First-principles data

## AlFe<sub>4</sub>Si<sub>2</sub>V in R-3m, rhombohedral
HSE06 with spin–orbit coupling results
a-axis Seebeck coefficient α<sub>a</sub> (undoped, T = 900 K): 568 μV K⁻¹
undoped thermopower at 900 K with ∇T along c: 514 μV K⁻¹

## Li<sub>8</sub>O<sub>6</sub>Pb in R-3, rhombohedral, Pb<sub>i</sub>
r2SCAN with HSE06 band edges results
zero-phonon transition energy for electron capture by the q = +4 defect: 2.35 eV
Franck–Condon shift for electron capture at charge +4: 1.15 eV
mean phonon energy E<sub>ph</sub> for capture of an electron by the +4 charge state: 47 meV
lower bound on the Huang–Rhys factor S for electron capture in charge state +4: 24.6
classical barrier for nonradiative electron capture in the +4 charge state: 0.31 eV
free-to-bound emission peak (radiative electron capture, initial q = +4): 1.20 eV